{"formula": "amorphous Si3N4 with NH2 and NH surface densities of 4.3 and 4.3 nm⁻², respectively", "case": "surface N atom (bonded to 2 H and 2 Si; donating an H bond to Cl; 1.0 Å below the adsorbate-free surface's top heavy atom) beside reacted HCl (split into Cl (with no bond to the surface) and H (on N)), coverage 0.86 × 10¹⁴ cm⁻²", "xc": "HSE06 ΔSCF on r²SCAN+rVV10 geometries", "remark": "its lab check passed, but had no case like this; one small patch, and a learned potential made the glass; the surface is metastable, as it has a lower form; other products may be lower", "N 1s core-level binding energy (CLBE, from the surface's pre-adsorption vacuum level, aligned to one measured peak) [eV]": 403.43, "N 1s binding energy shift relative to the substrate peak [eV]": 2.36}
{"formula": "Ru(0001), with a quarter layer of O in hcp hollows (2×2)", "case": "N atom (bonded to 2 C and Mo; N-C 1.45 to 1.46 Å, N-Mo 2.00 Å) of intact adsorbed Mo(NMe2)4, coverage 0.99 per nm²", "xc": "PBEsol ΔSCF on r²SCAN+rVV10 geometries", "remark": "its lab check passed, but had no case like this; partly dissociated, with a bond stretched by over 18%", "N 1s XPS peak position on a Fermi-referenced binding-energy scale calibrated with one measured line [eV]": 398.05}
{"formula": "silanol-terminated SiO2 (α-cristobalite, (101) face) with 4.9 single ≡Si–OH sites per nm²", "case": "N atom (in a molecule with no bond to the surface; bonded to 2 C and Sn; accepting an H bond from O; one of 3 alike) of intact adsorbed Sn(NMe2)4, coverage 0.61 × 10¹⁴ cm⁻²", "xc": "PBEsol ΔSCF on r²SCAN+rVV10 geometries", "remark": "its lab check passed, but had no case like this", "N 1s core-level binding energy (CLBE, from the surface's pre-adsorption vacuum level, aligned to one measured peak) [eV]": 404.69}
{"formula": "Si(100)-(2×1):H,OH with one of each on every dimer and all OH along the same edge of the row", "case": "N atom (in C12H33HfN4; bonded to H, 2 C and Hf) of reacted Hf(NEtMe)4 (turned into C12H33HfN4 (with H from the slab, on O)), coverage 0.42 × 10¹⁴ cm⁻²", "xc": "PBEsol ΔSCF on r²SCAN+rVV10 geometries", "remark": "its lab check passed, but had no case like this; other products may be lower", "N 1s core-level binding energy (CLBE, from the surface's pre-adsorption vacuum level, aligned to one measured peak) [eV]": 404.43}
{"formula": "clean TiN(100)", "case": "surface N atom (bonded to 4 Ti, and to Si of the adsorbate; 0.5 Å above the adsorbate-free surface's top heavy atom) beside intact adsorbed Si(nPr)Cl3, coverage 0.86 × 10¹⁴ cm⁻²", "xc": "r²SCAN ΔSCF on r²SCAN+rVV10 geometries", "remark": "its lab check passed, but had no case like this; at best metastable, as a reacted form is lower; a bond of the surface opens", "N 1s XPS peak position on a Fermi-referenced binding-energy scale calibrated with one measured line [eV]": 397.35, "N 1s binding energy shift relative to the substrate peak [eV]": 0.13, "initial-state N 1s chemical shift referenced to the substrate signal [eV]": -0.15, "final-state component of the N 1s CLS (referenced to the substrate line) [eV]": 0.28}
{"formula": "Mo(110) with one threefold-site O atom per two top-layer Mo atoms (2×1 periodicity)", "case": "N atom (in NH2; bonded to 2 H, and to 2 Mo of the surface) of the adsorbed product of the step NH3 → NH2* + H* (NH3 dissociates at a bond to H), coverage 0.89 × 10¹⁴ cm⁻²", "xc": "r²SCAN ΔSCF on r²SCAN+rVV10 geometries", "remark": "the product may have lower forms", "N 1s XPS peak position on a Fermi-referenced binding-energy scale calibrated with one measured line [eV]": 397.98}
{"formula": "surface-hydroxylated m-HfO2(-111) (2.3 OH_t and 2.3 OH_br per nm²)", "case": "N atom (in C10H24MoN3; bonded to C and Mo, and to Hf of the surface) of the adsorbed product of the step O-H* + Mo(NtBu)2(NMe2)2 → O-Mo(NtBu)2(NMe2)* + HNMe2, coverage 0.76 × 10¹⁴ cm⁻²", "xc": "PBEsol ΔSCF on r²SCAN+rVV10 geometries", "remark": "its lab check passed, but had no case like this; the product may have lower forms", "N 1s core-level binding energy (CLBE, from the surface's pre-adsorption vacuum level, aligned to one measured peak) [eV]": 402.12}
{"formula": "Ir(111) slab with a p(2×2) array of O adatoms in threefold fcc positions (¼ monolayer)", "case": "N atom (in N2; bonded to N) of reacted N2O (split into N2 (on Ir) and O (on Ir)), coverage 0.98 × 10¹⁴ cm⁻²", "xc": "PBEsol ΔSCF on r²SCAN+rVV10 geometries", "remark": "other products may be lower", "N 1s XPS peak position on a Fermi-referenced binding-energy scale calibrated with one measured line [eV]": 398.99}
{"formula": "clean AlN(10-10)", "case": "surface N atom (bonded to 3 Al, and to Si of the adsorbate; 0.2 Å above the adsorbate-free surface's top heavy atom) beside reacted SiMe4 (split into C3H9Si (on Al and N) and CH3 (on Al)), coverage 1.08 × 10¹⁴ cm⁻²", "xc": "PBEsol ΔSCF on r²SCAN+rVV10 geometries", "remark": "its lab check passed, but had no case like this; other products may be lower", "N 1s core-level binding energy (CLBE, from the surface's pre-adsorption vacuum level, aligned to one measured peak) [eV]": 402.11, "N 1s binding energy shift relative to the substrate peak [eV]": 0.76}
{"formula": "amorphous InGaZnO4 capped with amorphous Al2O3", "case": "added N atom (bonded to 1 Ga at 1.89 Å, 1 Zn at 1.95 Å and 2 In at 2.14 to 2.24 Å; 2.5 Å into the amorphous InGaZnO4 from the interface) at an O vacancy with added N (charge -1; 2.5 Å into the amorphous InGaZnO4 from the interface) in a stack", "xc": "HSE06 ΔSCF", "remark": "atoms' shifts narrowly missed their lab check; one small model of the interface; includes a wider rearrangement of the stack", "N 1s binding energy relative to the valence band maximum of amorphous InGaZnO4, calibrated to one measured peak [eV]": 394.07}
{"formula": "bare, unpassivated (0001) surface of the α polymorph of Al2O3", "case": "N atom (in C2H6N; bonded to 2 C, and to Al of the surface) of reacted Ta(NMe2)5 (split into C8H24N4Ta (on Al and O) and C2H6N (on Al)), coverage 0.73 × 10¹⁴ cm⁻²", "xc": "HSE06 ΔSCF on r²SCAN+rVV10 geometries", "remark": "its lab check passed, but had no case like this; other products may be lower", "N 1s core-level binding energy (CLBE, from the surface's pre-adsorption vacuum level, aligned to one measured peak) [eV]": 402.03}
{"formula": "adsorbate-free W(110)", "case": "N atom (in NH; bonded to H, and to 3 W of the surface) of reacted NH2 (split into NH (on W) and H (on W)), coverage 0.88 × 10¹⁴ cm⁻²", "xc": "PBEsol ΔSCF on r²SCAN+rVV10 geometries", "remark": "its lab check passed, but had no case like this; other products may be lower", "N 1s XPS peak position on a Fermi-referenced binding-energy scale calibrated with one measured line [eV]": 397.67}